Calculated properties

Formula & Theory & Remark & Result \\
\hline
NH adsorbate on Ni2Al3(10-11), Al-terminated & optB88-vdW//rev-vdW-DF2 & the same calculation in rev-vdW-DF2 missed its lab check & formation energy (reference species: NH3(g), H2(g)) -1.37 eV \\
CC(O)CHC(C)O on the (001) face of Al/Cu-terminated η2-CuAl in the b < c < a setting & rev-vdW-DF2 & this method missed its lab check & formation energy (gas-phase references: CH4, H2O, H2) 6.81 eV \\